DFT results

MgPt [Pm-3m] | DFT (r2SCAN) | Pt 5d partial density of states at the Fermi level per eV per Pt atom 0.43
Nb₆C₃N [R3] | DFT (r2SCAN) | Nb 4d partial density of states at the Fermi level per eV per Nb atom 0.77 | C 2p partial density of states at the Fermi level per eV per C atom 0.18 | N 2p partial density of states at the Fermi level per eV per N atom 0.16
Mg₂FeIrGe₂ [Ibam] | DFT (r2SCAN) | Fe 3d partial density of states at the Fermi level per eV per Fe atom 0.34 | Ir 5d partial density of states at the Fermi level per eV per Ir atom 0.28 | Ge 4s partial density of states at the Fermi level per eV per Ge atom 0.016 | Ge 4p partial density of states at the Fermi level per eV per Ge atom 0.19
MgMnIr₄Ga₂ [P4/mmm] | DFT (r2SCAN) | Mn 3d partial density of states at the Fermi level per eV per Mn atom 0.51 | Ir 5d partial density of states at the Fermi level per eV per Ir atom 0.50 | Ga 4s partial density of states at the Fermi level per eV per Ga atom 0.016 | Ga 4p partial density of states at the Fermi level per eV per Ga atom 0.11
LaScCu₁₀ [Pmmm] | DFT (r2SCAN) | La 5d partial density of states at the Fermi level per eV per La atom 1.13 | La 4f partial density of states at the Fermi level per eV per La atom 0.097 | Sc 3d partial density of states at the Fermi level per eV per Sc atom 1.20 | Cu 3d partial density of states at the Fermi level per eV per Cu atom 0.14
CaAu₈Sn₃ [R3m] | DFT (r2SCAN) | Ca 3d partial density of states at the Fermi level per eV per Ca atom 0.16 | Au 5d partial density of states at the Fermi level per eV per Au atom 0.062 | Sn 5s partial density of states at the Fermi level per eV per Sn atom 0.095 | Sn 5p partial density of states at the Fermi level per eV per Sn atom 0.44
Nd₇Co₆Al₇ [P4/mbm] | DFT (r2SCAN) | Nd 5d partial density of states at the Fermi level per eV per Nd atom 0.44 | Co 3d partial density of states at the Fermi level per eV per Co atom 0.49 | Al 3p partial density of states at the Fermi level per eV per Al atom 0.22
Mg₅CuZn₄ [P4/mmm] | DFT (r2SCAN) | Cu 3d partial density of states at the Fermi level per eV per Cu atom 0.057 | Zn 3d partial density of states at the Fermi level per eV per Zn atom 0.005
Ti₄Nb₂C₃Sb₃ [C2/c] | DFT (r2SCAN) | Ti 3d partial density of states at the Fermi level per eV per Ti atom 0.86 | Nb 4d partial density of states at the Fermi level per eV per Nb atom 0.60 | C 2p partial density of states at the Fermi level per eV per C atom 0.084 | Sb 5s partial density of states at the Fermi level per eV per Sb atom 0.023 | Sb 5p partial density of states at the Fermi level per eV per Sb atom 0.35
W₆MoCr [P4/mmm] | DFT (r2SCAN) | W 5d partial density of states at the Fermi level per eV per W atom 0.35 | Mo 4d partial density of states at the Fermi level per eV per Mo atom 0.48 | Cr 3d partial density of states at the Fermi level per eV per Cr atom 0.87
Y₂AsP [P4/mmm] | DFT (r2SCAN) | Y 4d partial density of states at the Fermi level per eV per Y atom 0.074 | As 4s partial density of states at the Fermi level per eV per As atom 0.00 | As 4p partial density of states at the Fermi level per eV per As atom 0.070 | P 3p partial density of states at the Fermi level per eV per P atom 0.064
KPb₂OsO₆ [P2₁/c] | DFT (r2SCAN) | Pb 6s partial density of states at the Fermi level per eV per Pb atom 0.032 | Pb 6p partial density of states at the Fermi level per eV per Pb atom 0.088 | Os 5d partial density of states at the Fermi level per eV per Os atom 0.68 | O 2p partial density of states at the Fermi level per eV per O atom 0.12
Ca₃Pt₄Sn₄ [I-43m] | DFT (r2SCAN) | Ca 3d partial density of states at the Fermi level per eV per Ca atom 0.45 | Pt 5d partial density of states at the Fermi level per eV per Pt atom 0.34 | Sn 5s partial density of states at the Fermi level per eV per Sn atom 0.029 | Sn 5p partial density of states at the Fermi level per eV per Sn atom 0.53
Mn₅Pt₆Ga [Immm] | DFT (r2SCAN) | Mn 3d partial density of states at the Fermi level per eV per Mn atom 0.21 | Pt 5d partial density of states at the Fermi level per eV per Pt atom 0.15 | Ga 4s partial density of states at the Fermi level per eV per Ga atom 0.061 | Ga 4p partial density of states at the Fermi level per eV per Ga atom 0.31
Li₂La₃In₄ [C2/m] | DFT (r2SCAN) | La 5d partial density of states at the Fermi level per eV per La atom 0.44 | La 4f partial density of states at the Fermi level per eV per La atom 0.027 | In 5s partial density of states at the Fermi level per eV per In atom 0.010 | In 5p partial density of states at the Fermi level per eV per In atom 0.10
CrPd₉In₂ [P4/mmm] | DFT (r2SCAN) | Cr 3d partial density of states at the Fermi level per eV per Cr atom 1.08 | Pd 4d partial density of states at the Fermi level per eV per Pd atom 0.76 | In 5s partial density of states at the Fermi level per eV per In atom 0.13 | In 5p partial density of states at the Fermi level per eV per In atom 0.13
Ca₂Mg₃Zn₄ [Cmce] | DFT (r2SCAN) | Ca 3d partial density of states at the Fermi level per eV per Ca atom 0.61 | Zn 3d partial density of states at the Fermi level per eV per Zn atom 0.005
Zr₂Ni₂Bi [P4/mbm] | DFT (r2SCAN) | Zr 4d partial density of states at the Fermi level per eV per Zr atom 0.54 | Ni 3d partial density of states at the Fermi level per eV per Ni atom 0.22 | Bi 6s partial density of states at the Fermi level per eV per Bi atom 0.030 | Bi 6p partial density of states at the Fermi level per eV per Bi atom 0.13
Ba5Zn2Sn [I4/mcm] | DFT (r2SCAN) | Ba 5d partial density of states at the Fermi level per eV per Ba atom 0.73 | Zn 3d partial density of states at the Fermi level per eV per Zn atom 0.005 | Sn 5s partial density of states at the Fermi level per eV per Sn atom 0.009 | Sn 5p partial density of states at the Fermi level per eV per Sn atom 0.26
Sr₂Pt₂GaAl [Ibam] | DFT (r2SCAN) | Sr 4d partial density of states at the Fermi level per eV per Sr atom 0.57 | Pt 5d partial density of states at the Fermi level per eV per Pt atom 0.27 | Ga 4s partial density of states at the Fermi level per eV per Ga atom 0.048 | Ga 4p partial density of states at the Fermi level per eV per Ga atom 0.69 | Al 3p partial density of states at the Fermi level per eV per Al atom 0.59
La₃Ir₂Ga₄ [C2/m] | DFT (r2SCAN) | La 5d partial density of states at the Fermi level per eV per La atom 0.90 | La 4f partial density of states at the Fermi level per eV per La atom 0.088 | Ir 5d partial density of states at the Fermi level per eV per Ir atom 0.43 | Ga 4s partial density of states at the Fermi level per eV per Ga atom 0.057 | Ga 4p partial density of states at the Fermi level per eV per Ga atom 0.41
Mg₂In₃Ga [Pmm2] | DFT (r2SCAN) | In 5s partial density of states at the Fermi level per eV per In atom 0.081 | In 5p partial density of states at the Fermi level per eV per In atom 0.47 | Ga 4s partial density of states at the Fermi level per eV per Ga atom 0.078 | Ga 4p partial density of states at the Fermi level per eV per Ga atom 0.47
CaNi₄P₃ [P4/mmm] | DFT (r2SCAN) | Ca 3d partial density of states at the Fermi level per eV per Ca atom 0.32 | Ni 3d partial density of states at the Fermi level per eV per Ni atom 0.72 | P 3p partial density of states at the Fermi level per eV per P atom 0.36
Y₃MgIr₃Zn₂ [Amm2] | DFT (r2SCAN) | Y 4d partial density of states at the Fermi level per eV per Y atom 0.55 | Ir 5d partial density of states at the Fermi level per eV per Ir atom 0.30 | Zn 3d partial density of states at the Fermi level per eV per Zn atom 0.009
V5Mo4Ni [P4/mmm] | DFT (r2SCAN) | V 3d partial density of states at the Fermi level per eV per V atom 0.73 | Mo 4d partial density of states at the Fermi level per eV per Mo atom 0.46 | Ni 3d partial density of states at the Fermi level per eV per Ni atom 0.70
YbFeNiGe₂ [I-4m2] | DFT (r2SCAN) | Yb 5d partial density of states at the Fermi level per eV per Yb atom 0.33 | Yb 4f partial density of states at the Fermi level per eV per Yb atom 1.48 | Fe 3d partial density of states at the Fermi level per eV per Fe atom 1.35 | Ni 3d partial density of states at the Fermi level per eV per Ni atom 0.66 | Ge 4s partial density of states at the Fermi level per eV per Ge atom 0.027 | Ge 4p partial density of states at the Fermi level per eV per Ge atom 0.28
BaPdCuGa₂ [P4/nmm] | DFT (r2SCAN) | Ba 5d partial density of states at the Fermi level per eV per Ba atom 0.45 | Pd 4d partial density of states at the Fermi level per eV per Pd atom 0.28 | Cu 3d partial density of states at the Fermi level per eV per Cu atom 0.10 | Ga 4s partial density of states at the Fermi level per eV per Ga atom 0.054 | Ga 4p partial density of states at the Fermi level per eV per Ga atom 0.58
Heusler MgPd₂In | DFT (r2SCAN) | Pd 4d partial density of states at the Fermi level per eV per Pd atom 0.23 | In 5s partial density of states at the Fermi level per eV per In atom 0.081 | In 5p partial density of states at the Fermi level per eV per In atom 0.57
Pd₂Zn [P-3m1] | DFT (r2SCAN) | Pd 4d partial density of states at the Fermi level per eV per Pd atom 0.22 | Zn 3d partial density of states at the Fermi level per eV per Zn atom 0.006
NiRhZnGa [F-43m] | DFT (r2SCAN) | Ni 3d partial density of states at the Fermi level per eV per Ni atom 0.74 | Rh 4d partial density of states at the Fermi level per eV per Rh atom 0.64 | Zn 3d partial density of states at the Fermi level per eV per Zn atom 0.010 | Ga 4s partial density of states at the Fermi level per eV per Ga atom 0.030 | Ga 4p partial density of states at the Fermi level per eV per Ga atom 0.39
YAu₃Al₃ [P2₁/m] | DFT (r2SCAN) | Y 4d partial density of states at the Fermi level per eV per Y atom 0.69 | Au 5d partial density of states at the Fermi level per eV per Au atom 0.076 | Al 3p partial density of states at the Fermi level per eV per Al atom 0.35
FeNi [Pmmn] | DFT (r2SCAN) | Fe 3d partial density of states at the Fermi level per eV per Fe atom 0.53 | Ni 3d partial density of states at the Fermi level per eV per Ni atom 0.64